Simulation summary

scandium strontium tin oxide Sc2SrSnO6 [R3] by PBEsol -> polycrystalline shear modulus in the Voigt-Reuss-Hill approximation 65.82 GPa, VRH Young's modulus 171.9 GPa, second-order elastic constant C11 265.2 GPa, second-order elastic constant C12 124.0 GPa, second-order elastic constant C13 91.63 GPa
As3 Ga1 In4 Sb2 [R3m] by PBEsol -> polycrystalline shear modulus in the Voigt-Reuss-Hill approximation 22.78 GPa, VRH Young's modulus 59.34 GPa, second-order elastic constant C11 81.64 GPa, second-order elastic constant C12 36.43 GPa, second-order elastic constant C13 29.75 GPa, second-order elastic constant C33 96.22 GPa
molybdenum rhodium phosphide MoRhP [P-62m] by MACE-MPA-0 (machine-learned potential) -> polycrystalline shear modulus in the Voigt-Reuss-Hill approximation 98.60 GPa, VRH Young's modulus 266.8 GPa, second-order elastic constant C11 431.8 GPa, second-order elastic constant C12 261.6 GPa, second-order elastic constant C13 234.7 GPa, second-order elastic constant C33 400.9 GPa
Al1 As5 B4 [R3m] by PET-MAD-S 1.6 (machine-learned potential) -> polycrystalline shear modulus in the Voigt-Reuss-Hill approximation 87.70 GPa, VRH Young's modulus 207.4 GPa, second-order elastic constant C11 223.8 GPa, second-order elastic constant C12 38.25 GPa, second-order elastic constant C13 45.21 GPa, second-order elastic constant C33 281.8 GPa
As2 Si2 Ta1 W1 [P4mm] by PET-OMAD-S (machine-learned potential) -> polycrystalline shear modulus in the Voigt-Reuss-Hill approximation 87.70 GPa, VRH Young's modulus 223.9 GPa, second-order elastic constant C11 227.8 GPa, second-order elastic constant C12 134.4 GPa, second-order elastic constant C13 118.7 GPa, second-order elastic constant C33 315.6 GPa
platinum cobalt silicide PtCoSi [F-43m] by MACE-MPA-0 (machine-learned potential) -> polycrystalline shear modulus in the Voigt-Reuss-Hill approximation 64.76 GPa, VRH Young's modulus 173.6 GPa, second-order elastic constant C11 289.6 GPa, second-order elastic constant C12 127.5 GPa, second-order elastic constant C44 55.69 GPa, Poisson's ratio νH in the Hill approximation 0.341
Ga1 In1 Po1 Se2 [Cc] by PBEsol -> polycrystalline shear modulus in the Voigt-Reuss-Hill approximation 11.54 GPa, VRH Young's modulus 28.62 GPa, Poisson's ratio νH in the Hill approximation 0.241, vL (polycrystal) 2.400 km s⁻¹, S-wave velocity of the polycrystalline material 1.403 km s⁻¹
As1 Ba4 Br1 Cl1 Rh1 [P2/m] by PBEsol -> polycrystalline shear modulus in the Voigt-Reuss-Hill approximation 16.18 GPa, VRH Young's modulus 41.32 GPa, frequency of the highest optical mode at Γ in the computed cell 153.1 cm⁻¹, excess enthalpy over a mechanical mixture of P2/m Ba4RhAsBr2 and P2/m Ba4RhAsCl2 -2.459 meV per atom, Poisson's ratio νH in the Hill approximation 0.277, vL (polycrystal) 3.208 km s⁻¹
In5 N4 P1 [R3m] by PET-OMat-S (machine-learned potential) -> polycrystalline shear modulus in the Voigt-Reuss-Hill approximation 40.88 GPa, VRH Young's modulus 107.8 GPa, second-order elastic constant C11 159.1 GPa, second-order elastic constant C12 71.25 GPa, second-order elastic constant C13 58.91 GPa, second-order elastic constant C33 193.7 GPa
Zr4CoPd [P4/mmm] by EAM (force field) -> polycrystalline shear modulus in the Voigt-Reuss-Hill approximation 34.06 GPa, VRH Young's modulus 93.55 GPa, second-order elastic constant C11 145.8 GPa, second-order elastic constant C12 99.39 GPa, second-order elastic constant C13 120.0 GPa, second-order elastic constant C33 145.5 GPa
As2 Cd3 Hg1 P2 Sb4 [Cm] by MACE-MPA-0 (machine-learned potential) -> polycrystalline shear modulus in the Voigt-Reuss-Hill approximation 6.32 GPa, VRH Young's modulus 17.17 GPa, frequency of the highest optical mode at Γ in the computed cell 226.6 cm⁻¹, excess enthalpy over a mechanical mixture of R3m Cd3HgSb4As4 and R3m Cd3HgSb4P4 -0.480 meV per atom, Poisson's ratio νH in the Hill approximation 0.360, vL (polycrystal) 2.123 km s⁻¹
Cs2KIrH6 [Fm-3m] by vdW-DF2 -> polycrystalline shear modulus in the Voigt-Reuss-Hill approximation 13.97 GPa, VRH Young's modulus 35.64 GPa, second-order elastic constant C11 40.36 GPa, second-order elastic constant C12 19.57 GPa, second-order elastic constant C44 17.02 GPa
potassium platinum telluride K2PtTe2 [Cmc2_1] by SevenNet-0 (machine-learned potential) -> polycrystalline shear modulus in the Voigt-Reuss-Hill approximation 7.17 GPa, VRH Young's modulus 19.10 GPa, Poisson's ratio νH in the Hill approximation 0.332, vL (polycrystal) 2.383 km s⁻¹, S-wave velocity of the polycrystalline material 1.194 km s⁻¹, θD from the mean sound velocity 122.0 K
hafnium nickel silicide Hf4NiSi [I422] by MACE-MPA-0 (machine-learned potential) -> polycrystalline shear modulus in the Voigt-Reuss-Hill approximation 57.53 GPa, VRH Young's modulus 151.8 GPa, second-order elastic constant C11 212.7 GPa, second-order elastic constant C12 114.8 GPa, second-order elastic constant C13 101.7 GPa, second-order elastic constant C33 199.8 GPa
Ge1 Hf1 O4 [I4_1/amd] by PET-OMat-S (machine-learned potential) -> polycrystalline shear modulus in the Voigt-Reuss-Hill approximation 86.93 GPa, VRH Young's modulus 228.0 GPa, second-order elastic constant C11 354.5 GPa, second-order elastic constant C12 78.45 GPa, second-order elastic constant C13 134.5 GPa, second-order elastic constant C33 429.4 GPa
Mo2Ru2CoIrSi6 [Fmm2] by PET-OMat-S (machine-learned potential) -> polycrystalline shear modulus in the Voigt-Reuss-Hill approximation 63.02 GPa, VRH Young's modulus 170.6 GPa, frequency of the highest optical mode at Γ in the computed cell 363.7 cm⁻¹, excess enthalpy over a mechanical mixture of Pmm2 MoRuCoSi3 and Pmm2 MoRuIrSi3 -1.449 meV per atom, Poisson's ratio νH in the Hill approximation 0.354, vL (polycrystal) 6.159 km s⁻¹
cesium lead iodide Cs2PbI4 [C2/m] by MACE-MPA-0 (machine-learned potential) -> polycrystalline shear modulus in the Voigt-Reuss-Hill approximation 5.84 GPa, VRH Young's modulus 15.01 GPa, Poisson's ratio νH in the Hill approximation 0.284, vL (polycrystal) 2.060 km s⁻¹, S-wave velocity of the polycrystalline material 1.131 km s⁻¹, θD from the mean sound velocity 101.3 K
As1 La1 O1 Pt1 [P4/nmm] by MACE-MPA-0 (machine-learned potential) -> polycrystalline shear modulus in the Voigt-Reuss-Hill approximation 30.15 GPa, VRH Young's modulus 81.09 GPa, second-order elastic constant C11 155.5 GPa, second-order elastic constant C12 72.36 GPa, second-order elastic constant C13 71.93 GPa, second-order elastic constant C33 84.97 GPa
Au1 Cl2 I1 Na1 Rb3 [Pm] by PBEsol -> polycrystalline shear modulus in the Voigt-Reuss-Hill approximation 6.65 GPa, VRH Young's modulus 17.32 GPa, Poisson's ratio νH in the Hill approximation 0.303, vL (polycrystal) 2.454 km s⁻¹, S-wave velocity of the polycrystalline material 1.306 km s⁻¹
Ag-In-Sn compound AgInSn2 [P4/mmm] by PET-OMat-S (machine-learned potential) -> polycrystalline shear modulus in the Voigt-Reuss-Hill approximation 20.03 GPa, VRH Young's modulus 51.93 GPa, second-order elastic constant C11 76.01 GPa, second-order elastic constant C12 12.32 GPa, second-order elastic constant C13 34.66 GPa, second-order elastic constant C33 69.06 GPa
indium aluminum antimonide InAl2Sb3 [I-4m2] by r2SCAN -> polycrystalline shear modulus in the Voigt-Reuss-Hill approximation 28.72 GPa, VRH Young's modulus 72.70 GPa, second-order elastic constant C11 95.76 GPa, second-order elastic constant C12 21.51 GPa, second-order elastic constant C13 38.44 GPa
Cd2 Hg2 Se3 Te1 [P-4m2] by PET-OMat-S (machine-learned potential) -> polycrystalline shear modulus in the Voigt-Reuss-Hill approximation 14.62 GPa, VRH Young's modulus 39.15 GPa, second-order elastic constant C11 65.19 GPa, second-order elastic constant C12 22.09 GPa, second-order elastic constant C13 34.73 GPa, second-order elastic constant C33 50.77 GPa
LiZnN [F-43m] by PET-OMAD-S (machine-learned potential) -> polycrystalline shear modulus in the Voigt-Reuss-Hill approximation 92.08 GPa, VRH Young's modulus 221.2 GPa, second-order elastic constant C11 285.9 GPa, second-order elastic constant C12 41.99 GPa, second-order elastic constant C44 76.18 GPa, Poisson's ratio νH in the Hill approximation 0.201
As1 Li2 Ni4 P3 [Amm2] by PET-OMat-S (machine-learned potential) -> polycrystalline shear modulus in the Voigt-Reuss-Hill approximation 33.34 GPa, VRH Young's modulus 91.05 GPa, frequency of the highest optical mode at Γ in the computed cell 452.6 cm⁻¹, excess enthalpy over a mechanical mixture of I4/mmm LiNi2P2 and I4/mmm LiNi2As2 6.285 meV per atom, Poisson's ratio νH in the Hill approximation 0.366, vL (polycrystal) 5.569 km s⁻¹
Ba4 Br1 F1 P2 [P2/m] by PBEsol -> polycrystalline shear modulus in the Voigt-Reuss-Hill approximation 13.82 GPa, VRH Young's modulus 35.81 GPa, Poisson's ratio νH in the Hill approximation 0.296, vL (polycrystal) 3.252 km s⁻¹, S-wave velocity of the polycrystalline material 1.751 km s⁻¹
Al1 As3 In3 Sb1 [Pm] by MACE-MPA-0 (machine-learned potential) -> polycrystalline shear modulus in the Voigt-Reuss-Hill approximation 21.33 GPa, VRH Young's modulus 56.19 GPa, frequency of the highest optical mode at Γ in the computed cell 326.0 cm⁻¹, excess enthalpy over a mechanical mixture of Pmm2 In3AlAs4 and Pmm2 In3AlSb4 14.28 meV per atom, Poisson's ratio νH in the Hill approximation 0.317, Vickers hardness predicted by an empirical model 3.221 GPa
strontium gold magnesium phosphide Sr3Au2Mg2P4 [P-3m1] by PBEsol -> polycrystalline shear modulus in the Voigt-Reuss-Hill approximation 42.50 GPa, VRH Young's modulus 104.9 GPa, second-order elastic constant C11 141.6 GPa, second-order elastic constant C12 48.95 GPa, second-order elastic constant C13 32.40 GPa, second-order elastic constant C33 96.29 GPa
Hg3 Mg3 Se5 Te1 [P3m1] by PBEsol -> polycrystalline shear modulus in the Voigt-Reuss-Hill approximation 13.04 GPa, VRH Young's modulus 35.78 GPa, second-order elastic constant C11 65.58 GPa, second-order elastic constant C12 40.95 GPa, second-order elastic constant C13 33.48 GPa, second-order elastic constant C33 72.07 GPa
lithium vanadium oxide Li5VO5 [C2/m] by PET-OMAD-S+D3(BJ) (machine-learned potential) -> polycrystalline shear modulus in the Voigt-Reuss-Hill approximation 73.61 GPa, VRH Young's modulus 181.7 GPa, Poisson's ratio νH in the Hill approximation 0.234, vL (polycrystal) 8.420 km s⁻¹, S-wave velocity of the polycrystalline material 4.959 km s⁻¹, θD from the mean sound velocity 806.4 K
Zr-Ta-Al compound ZrTa3Al2 [Fmm2] by PET-OMat-S (machine-learned potential) -> polycrystalline shear modulus in the Voigt-Reuss-Hill approximation 59.27 GPa, VRH Young's modulus 157.0 GPa, Poisson's ratio νH in the Hill approximation 0.324, vL (polycrystal) 4.666 km s⁻¹, S-wave velocity of the polycrystalline material 2.380 km s⁻¹, θD from the mean sound velocity 301.8 K
ordered Hf0.5Ti0.5Se2 [P2_1] by PBEsol -> polycrystalline shear modulus in the Voigt-Reuss-Hill approximation 29.91 GPa, VRH Young's modulus 75.76 GPa, frequency of the highest optical mode at Γ in the computed cell 267.0 cm⁻¹, excess enthalpy over a mechanical mixture of P21/c HfSe2 and P21/c TiSe2 11.39 meV per atom, Poisson's ratio νH in the Hill approximation 0.266, vL (polycrystal) 3.641 km s⁻¹
Lu1 O1 P1 Zn1 [R-3m] by PET-OMat-S (machine-learned potential) -> polycrystalline shear modulus in the Voigt-Reuss-Hill approximation 57.90 GPa, VRH Young's modulus 146.9 GPa, second-order elastic constant C11 186.9 GPa, second-order elastic constant C12 76.53 GPa, second-order elastic constant C13 59.45 GPa, second-order elastic constant C33 187.1 GPa